Computed values

compound; space group; case; method; remark; result
NbSSe; -; free-standing 2D crystal; r²SCAN; -; near-Fermi-level density of states (DOS, window half-width ≈ 0.2 eV) 0.880 states/eV per atom
Ir4Ni2Ge3; No. 38; -; GGA-PBE; -; near-Fermi-level density of states (DOS, window half-width ≈ 0.2 eV) 0.827 states/eV per atom
NbCrSi; No. 189; -; GGA-PBEsol; -; near-Fermi-level density of states (DOS, window half-width ≈ 0.2 eV) 0.512 states/eV per atom
Ni6SbTe2; I4mm; +2% biaxial strain in the (110) plane, other dimensions held; DFT-LDA; -; "near-Fermi-level density of states (DOS, window half-width ≈ 0.2 eV) 0.700 states/eV per atom; ⟨σ_∥⟩ (tension positive) 5.496 GPa"
ordered TiS0.5Se1.5; -; free-standing 2D crystal; rev-vdW-DF2; -; near-Fermi-level density of states (DOS, window half-width ≈ 0.2 eV) 0.258 states/eV per atom
LiYAgP2; No. 47; -2% uniaxial strain along [010]; vdW-DF-cx; -; "near-Fermi-level density of states (DOS, window half-width ≈ 0.2 eV) 0.458 states/eV per atom; energy relative to the unstrained structure 2.019 meV/atom; σ (uniaxial, tension positive) -1.944 GPa"
MnFe2; No. 65; +1% biaxial strain in the (001) plane; revPBE; -; "near-Fermi-level density of states (DOS, window half-width ≈ 0.2 eV) 1.082 states/eV per atom; spin polarization P close to the Fermi level 53.40 %; maximum local spin moment 2.353 μ_B"
Ni3Al5; No. 123; +1% biaxial strain in the (001) plane; DFT-LDA; doubtful: the k-mesh, or the interpolation on it, may be too coarse; near-Fermi-level density of states (DOS, window half-width ≈ 0.2 eV) 0.292 states/eV per atom
SnSi4C3Ge2; No. 160; at 6 GPa; DFT-LDA; -; near-Fermi-level density of states (DOS, window half-width ≈ 0.2 eV) 0.136 states/eV per atom
Ca3In; No. 225; +2% biaxial strain in the (001) plane; SCAN; -; "near-Fermi-level density of states (DOS, window half-width ≈ 0.2 eV) 0.690 states/eV per atom; average Fermi velocity 4.317 10⁵ m/s"
Ag3Cu3Sn2; Pm; +1% uniaxial strain along [001]; PBE+D3(BJ); -; near-Fermi-level density of states (DOS, window half-width ≈ 0.2 eV) 0.259 states/eV per atom
MoSnSe4; P-6m2; -; r²SCAN; -; near-Fermi-level density of states (DOS, window half-width ≈ 0.2 eV) 0.240 states/eV per atom